compound	space group	system	functional	result	experiment
α-V2O5	-	Ru_{V} defect, 1 in 8	DD-RSH-CAM	calculated HOMO-LUMO energy gap ΔEHL 3.385 eV; total magnetic moment per cell 1 μ_B; maximum atom-resolved spin moment 0.497 μ_B	-
GaZn3Sr4	Pmm2, No. 25	V_{Zn}^{0} defect (site 3 of 3), 32-atom cell	r2SCAN	greatest distance moved by any host atom 0.144 Å	-
21R-SiC	R3m, No. 160	-	PBE0	calculated widest gap in the density of states around EF 3.476 eV; calculated HOMO-LUMO energy gap ΔEHL 3.476 eV	band gap = 2.86 eV (21R, exciton energy gap, at 4.2 or 6 K)
BeP2	C2/c, No. 15	Al_{P} defect (site 1 of 5), 1 in 16	r2SCAN+rVV10	substitution energy 2.34 eV	-